Calculated properties

ferroelectric o-phase (Pca21) Hf0.5Zr0.5O2 (001) layer between two grounded Mo (110) contacts, 8 cation planes thick, ordered alloy, bcc Mo strained to fit the film, abrupt single-domain model, polarization counted from cubic fluorite, with Al in place of all the outermost cations and 1/2 O removed for each outermost cation at its top interface, polarized toward the top interface, planes counted from the interface that the polarization points away from / r2SCAN+rVV10 (remark: not checked against measurements) / g(E_F) for cation layer 7 0.016 per eV per cation / g(E_F) for cation layer 8 0.032 per eV per cation
tetragonal P4mm BaTiO3(001) ferroelectric capacitor with Ir(001) electrodes under short-circuit boundary conditions, 16 cation planes thick, ending in TiO2 below and BaO above, fcc Ir strained to fit the film, abrupt single-domain model, polarized toward the top interface, planes counted from the interface that the polarization points away from / r2SCAN+rVV10 (remark: not checked against measurements) / g(E_F) for cation layer 7 6.6e-06 per eV per cation / g(E_F) for cation layer 8 8.2e-08 per eV per cation / g(E_F) for cation layer 9 1.7e-06 per eV per cation / g(E_F) for cation layer 10 4.5e-08 per eV per cation / g(E_F) for cation layer 11 2.3e-05 per eV per cation / g(E_F) for cation layer 12 1.6e-06 per eV per cation
tetragonal P4mm BaTiO3(001) ferroelectric capacitor with V(001) electrodes under short-circuit boundary conditions, 17 cation planes thick, ending in TiO2, bcc V strained to fit the film, abrupt single-domain model, planes counted from the interface that the polarization points away from / r2SCAN+rVV10 (remark: not checked against measurements; the electrode is strained by up to 5.9%) / g(E_F) for cation layer 7 0.029 per eV per cation / g(E_F) for cation layer 8 0.00051 per eV per cation / g(E_F) for cation layer 9 0.049 per eV per cation / g(E_F) for cation layer 10 0.00089 per eV per cation / g(E_F) for cation layer 11 0.090 per eV per cation / g(E_F) for cation layer 12 0.0016 per eV per cation
Rh(111)/wz-Al0.67Sc0.33N(0001)/Rh(111) heterostructure under short-circuit conditions, thickness 8 cation layers, zigzag-chain ordering of the minority cation, fcc-Rh strained to the film's in-plane lattice, single domain, abrupt interfaces, P pointing from the first layer to the last / r2SCAN+rVV10 (remark: not checked against measurements) / g(E_F) for cation layer 7 0.011 per eV per cation / g(E_F) for cation layer 8 0.033 per eV per cation
Cu(001)/wz-AlN(0001)/Cu(001) heterostructure under short-circuit conditions, sharp-interface monodomain model, 8 cation planes numbered from tail to head of P, Cu (fcc, Fm-3m) strained to the film's in-plane cell / r2SCAN+rVV10 (remark: not checked against measurements; the electrode is strained by up to 6.4%) / g(E_F) for cation layer 7 0.0058 per eV per cation / g(E_F) for cation layer 8 0.028 per eV per cation
a shorted capacitor of tetragonal (P4mm) PbZr0.5Ti0.5O3 (001) between Pt(001) electrodes, 17 cation planes thick, ending in (Zr,Ti)O2, ordered alloy, fcc Pt strained to fit the film, abrupt single-domain model, planes counted from the interface that the polarization points away from / r2SCAN+rVV10 (remark: not checked against measurements) / g(E_F) for cation layer 7 6.9e-07 per eV per cation / g(E_F) for cation layer 8 7.5e-08 per eV per cation / g(E_F) for cation layer 9 7.9e-07 per eV per cation / g(E_F) for cation layer 10 5.3e-07 per eV per cation / g(E_F) for cation layer 11 1.3e-05 per eV per cation / g(E_F) for cation layer 12 9e-06 per eV per cation
shorted MIM structure with nickel-terminated NiAl(001) plates and a (001)-oriented P4mm BaTiO3 insulator, thickness 17 cation planes, terminated by TiO2, NiAl in the CsCl structure strained to match the ferroelectric, abrupt junctions, single-domain state, plane 1 at the interface that P points away from / r2SCAN+rVV10 (remark: not checked against measurements) / g(E_F) for cation layer 7 0.021 per eV per cation / g(E_F) for cation layer 8 0.00051 per eV per cation / g(E_F) for cation layer 9 0.059 per eV per cation / g(E_F) for cation layer 10 0.0013 per eV per cation / g(E_F) for cation layer 11 0.14 per eV per cation / g(E_F) for cation layer 12 0.0027 per eV per cation
metal–ferroelectric–metal stack (P4mm BaTiO3 (001) film, TiC (001) electrodes, short-circuited), 16 cation planes thick, ending in TiO2 below and BaO above, rock-salt TiC strained to fit the film, abrupt single-domain model, polarized away from the top interface, planes counted from the interface that the polarization points away from / r2SCAN+rVV10 (remark: not checked against measurements; the electrode is strained by up to 8.2%) / g(E_F) for cation layer 7 0.0013 per eV per cation / g(E_F) for cation layer 8 0.092 per eV per cation / g(E_F) for cation layer 9 0.0013 per eV per cation / g(E_F) for cation layer 10 0.12 per eV per cation / g(E_F) for cation layer 11 0.0018 per eV per cation / g(E_F) for cation layer 12 0.17 per eV per cation
a shorted capacitor of polar (Pca21) Hf0.5Zr0.5O2 (001) between W(110) electrodes, 8 cation planes thick, ordered alloy, bcc W strained to fit the film, abrupt single-domain model, polarization counted from cubic fluorite, with 1/6 O removed for each outermost cation at its top interface, polarized toward the top interface, planes counted from the interface that the polarization points away from / r2SCAN+rVV10 (remark: not checked against measurements) / g(E_F) for cation layer 7 0.011 per eV per cation / g(E_F) for cation layer 8 0.24 per eV per cation
a shorted capacitor of tetragonal (P4mm) KNbO3 (001) between SrO-ended SrIrO3(001) electrodes, 17 cation planes thick, ending in NbO2, cubic perovskite SrIrO3 strained to fit the film, abrupt single-domain model, planes counted from the interface that the polarization points away from / r2SCAN+rVV10 (remark: not checked against measurements) / g(E_F) for cation layer 7 0.020 per eV per cation / g(E_F) for cation layer 8 0.00072 per eV per cation / g(E_F) for cation layer 9 0.080 per eV per cation / g(E_F) for cation layer 10 0.0022 per eV per cation / g(E_F) for cation layer 11 0.22 per eV per cation / g(E_F) for cation layer 12 0.0046 per eV per cation
a shorted capacitor of tetragonal (P4mm) BaTiO3 (001) between SrO-ended SrRuO3(001) electrodes, 17 cation planes thick, ending in TiO2, cubic perovskite SrRuO3 strained to fit the film, abrupt single-domain model, planes counted from the interface that the polarization points away from / r2SCAN+rVV10 (remark: not checked against measurements) / g(E_F) for cation layer 7 5e-06 per eV per cation / g(E_F) for cation layer 8 8.2e-08 per eV per cation / g(E_F) for cation layer 9 2.2e-06 per eV per cation / g(E_F) for cation layer 10 1.1e-07 per eV per cation / g(E_F) for cation layer 11 1.8e-05 per eV per cation / g(E_F) for cation layer 12 1.6e-06 per eV per cation
MFM capacitor at V = 0 (film: Pca21 Hf0.5Zr0.5O2 (001), both electrodes: TiN (111) with Ti termination), 8 cation planes thick, ordered alloy, rock-salt TiN strained to fit the film, abrupt single-domain model, polarization counted from cubic fluorite, polarized from bottom to top, with one O vacancy between cation planes 1 and 2 from the bottom, on a site that is fourfold in the bulk, one per 79 Å², neutral cell, planes counted from the interface that the polarization points away from / r2SCAN+rVV10 (remark: not checked against measurements; the film became distorted at an interface) / g(E_F) for cation layer 7 0.062 per eV per cation / g(E_F) for cation layer 8 0.32 per eV per cation
a shorted capacitor of polar (Pca21) ZrO2 (001) between Ta-ended TaC(111) electrodes, 8 cation planes thick, rock-salt TaC strained to fit the film, abrupt single-domain model, polarization counted from cubic fluorite, planes counted from the interface that the polarization points away from / r2SCAN+rVV10 (remark: not checked against measurements) / g(E_F) for cation layer 7 0.0063 per eV per cation / g(E_F) for cation layer 8 0.14 per eV per cation
a shorted capacitor of polar (Pca21) Hf0.5Zr0.5O2 (001) between Rh(111) electrodes, 8 cation planes thick, ordered alloy, fcc Rh strained to fit the film, abrupt single-domain model, polarization counted from cubic fluorite, planes counted from the interface that the polarization points away from / r2SCAN+rVV10 (remark: not checked against measurements; the electrode is strained by up to 5.4%) / g(E_F) for cation layer 7 0.0058 per eV per cation / g(E_F) for cation layer 8 0.081 per eV per cation
shorted capacitor of wurtzite Al0.67Sc0.33N (0001) on Ti-ended TiN(111) and under Al(111), 8 cation planes thick, ordered alloy with zigzag chains of the rarer cation, rock-salt TiN and fcc Al strained to fit the film, abrupt single-domain model, polarized away from the top interface, planes counted from the interface that the polarization points away from / r2SCAN+rVV10 (remark: not checked against measurements; the bottom electrode is strained by up to 5.6%; an electrode reconstructed) / g(E_F) for cation layer 7 0.0066 per eV per cation / g(E_F) for cation layer 8 0.021 per eV per cation
MFM capacitor at V = 0 (film: Pca21 HfO2 (001), both electrodes: ZrN (111) with N termination), thickness 8 cation planes, NaCl-type ZrN strained to the film, abrupt single-domain model, cubic fluorite as the polarization reference, plane index starting at the interface that P points away from / r2SCAN+rVV10 (remark: not checked against measurements; the electrode is strained by up to 6.9%; an electrode reconstructed) / g(E_F) for cation layer 7 0.00043 per eV per cation / g(E_F) for cation layer 8 0.0066 per eV per cation
Al(001)/wz-Al0.67Sc0.33N(0001)/Al(001) heterostructure under short-circuit conditions, thickness 8 cation layers, zigzag-chain ordering of the minority cation, fcc-Al strained to the film's in-plane lattice, single domain, abrupt interfaces, P pointing from the first layer to the last / r2SCAN+rVV10 (remark: not checked against measurements; an electrode reconstructed) / g(E_F) for cation layer 7 0.0057 per eV per cation / g(E_F) for cation layer 8 0.046 per eV per cation
tetragonal P4mm BaTiO3(001) ferroelectric capacitor with Pd(001) electrodes under short-circuit boundary conditions, 17 cation planes thick, ending in BaO, fcc Pd strained to fit the film, abrupt single-domain model, planes counted from the interface that the polarization points away from / r2SCAN+rVV10 (remark: not checked against measurements) / g(E_F) for cation layer 7 9.4e-07 per eV per cation / g(E_F) for cation layer 8 6.5e-06 per eV per cation / g(E_F) for cation layer 9 7e-08 per eV per cation / g(E_F) for cation layer 10 3.6e-06 per eV per cation / g(E_F) for cation layer 11 8.1e-08 per eV per cation / g(E_F) for cation layer 12 4.2e-05 per eV per cation
a shorted capacitor of tetragonal (P4mm) PbTiO3 (001) between SrO-ended SrRuO3(001) electrodes, 17 cation planes thick, ending in TiO2, cubic perovskite SrRuO3 strained to fit the film, abrupt single-domain model, with Zr in place of all the outermost cations at its top interface, polarized away from the top interface, planes counted from the interface that the polarization points away from / r2SCAN+rVV10 (remark: not checked against measurements) / g(E_F) for cation layer 7 1e-06 per eV per cation / g(E_F) for cation layer 8 6.8e-06 per eV per cation / g(E_F) for cation layer 9 9.7e-06 per eV per cation / g(E_F) for cation layer 10 6e-05 per eV per cation / g(E_F) for cation layer 11 0.00088 per eV per cation / g(E_F) for cation layer 12 0.00060 per eV per cation
a shorted capacitor of wurtzite Al0.67Sc0.33N (0001) between N-ended HfN(111) electrodes, 8 cation planes thick, ordered alloy with zigzag chains of the rarer cation, rock-salt HfN strained to fit the film, abrupt single-domain model, planes counted from the interface that the polarization points away from / r2SCAN+rVV10 (remark: not checked against measurements; an electrode reconstructed) / g(E_F) for cation layer 7 0.00019 per eV per cation / g(E_F) for cation layer 8 0.00085 per eV per cation
a shorted capacitor of tetragonal (P4mm) BaTiO3 (001) between Pt(001) electrodes, 21 cation planes thick, ending in TiO2, fcc Pt strained to fit the film, abrupt single-domain model, planes counted from the interface that the polarization points away from / r2SCAN+rVV10 (remark: not checked against measurements) / g(E_F) for cation layer 7 0.00022 per eV per cation / g(E_F) for cation layer 8 6.7e-06 per eV per cation / g(E_F) for cation layer 9 0.00073 per eV per cation / g(E_F) for cation layer 10 3.1e-05 per eV per cation / g(E_F) for cation layer 11 0.0039 per eV per cation / g(E_F) for cation layer 12 0.00013 per eV per cation
Pt(111)/wz-Al0.67Sc0.33N(0001)/Pt(111) heterostructure under short-circuit conditions, 8 cation planes thick, ordered alloy with zigzag chains of the rarer cation, at +2% biaxial strain, fcc Pt strained to fit the film, abrupt single-domain model, planes counted from the interface that the polarization points away from / r2SCAN+rVV10 (remark: not checked against measurements) / g(E_F) for cation layer 7 0.011 per eV per cation / g(E_F) for cation layer 8 0.021 per eV per cation
wurtzite-type GaN(0001) capacitor with Ta-terminated TaC(111) electrodes at zero bias, 8 cation planes thick, rock-salt TaC strained to fit the film, single domain, planes counted from the interface that the polarization points away from / r2SCAN+rVV10 (remark: not checked against measurements; an interface reacted) / g(E_F) for cation layer 7 0.065 per eV per cation / g(E_F) for cation layer 8 0.17 per eV per cation